Simulation summary

GW (G0W0@r2SCAN) gives Sr3Al2P4 (space group C2/c) a calculated band gap of 2.35 eV.
r2SCAN predicts that Ta2Nb5Co6 (space group R-3m) has a net spin moment of 0.00 μB per atom.
r2SCAN predicts that Pd14AgAu (space group Amm2) has a μ_0M_s of 0.24 T and an electron spin polarisation at εF of -68 %.
HSE06 gives Ba4BiP2 (space group I-42d) a largest unsigned sphere-projected magnetic moment among bismuth sites of 0.25 μB and a largest unsigned sphere-projected magnetic moment among phosphorus sites of 0.18 μB.
r2SCAN+rVV10 predicts that RbPbVS4 (space group P21/m) has a distance to the convex hull of 0.0 meV atom⁻¹, a cohesive energy Ec of 4.07 eV atom⁻¹, a theoretical density of 4.11 g/cc and an energy of formation including the spin-orbit interaction of -1.008 eV atom⁻¹.
r2SCAN gives YSc2S (space group R3m) a formation energy from the elements of -1.03 eV atom⁻¹.
HSE06 predicts that Tl3CePu2Te6 (space group C2/m) has a calculated smallest valence-to-conduction band separation at the same k-point of 1.59 eV.
r2SCAN predicts that Nb4PdIn (space group Cmmm) has a mean atomic volume of 17.9 Å³ per atom.
r2SCAN+rVV10 gives Ce2PdCuSb4 (space group P-4m2) a Cu 3d orbital occupancy per atom of 9.8, a normalized first moment of the occupied Cu 3d projected density of states about EF of -3.04 eV, a Sb 5s orbital occupancy per atom of 1.6, a normalized first moment of the occupied Sb 5s projected density of states about EF of -9.44 eV, a Sb 5p orbital occupancy per atom of 3.4 and a normalized first moment of the occupied Sb 5p projected density of states about EF of -2.90 eV.
r2SCAN gives CrFe3As4 (space group Pm) a mean atomic volume of 14.9 Å³ per atom.
r2SCAN predicts that AcPuPO2 (space group Cmcm) has a mean atoms-in-molecules (AIM) basin volume for Ac of 22.3 Å3, a mean atoms-in-molecules (AIM) basin volume for Pu of 18.1 Å3, a mean atoms-in-molecules (AIM) basin volume for P of 28.3 Å3 and a mean atoms-in-molecules (AIM) basin volume for O of 14.1 Å3.
r2SCAN predicts that PbBeSiO4 (space group Cm) has an n-type DOS effective mass of 2.0 m₀, an effective density of states at the conduction band edge at room temperature of 7.2e+19 cm^-3, a spacing of the two lowest CBs of 1.99 eV, a mh of 1.6 m₀, a mdh* of 7.2 m₀ and an effective density of states in the valence band at room temperature of 4.8e+20 cm^-3.
r2SCAN+U+rVV10 predicts that UTiCl6 (space group C2/m) has an electron effective mass of 1.30 m₀.
r2SCAN predicts that Mo6Co6C (space group Fd-3m) has a G of 98.5 GPa, a Young modulus of 263 GPa, a transverse contraction ratio of 0.33, a theoretical density of 9.69 g/cc, a bulk modulus of 263 GPa and a universal anisotropy factor AU of 0.16.
r2SCAN predicts that antiperovskite Sm3TlC has a mean atoms-in-molecules (AIM) basin volume for Sm of 21.3 Å3, a mean atoms-in-molecules (AIM) basin volume for Tl of 45.9 Å3 and a mean atoms-in-molecules (AIM) basin volume for C of 18.1 Å3.
r2SCAN+rVV10 predicts that Cs2MgGeTe4 (space group I-42m) has a hole effective mass in the ab plane of 0.83 m₀ and a hole effective mass along the c axis of 1.0 m₀.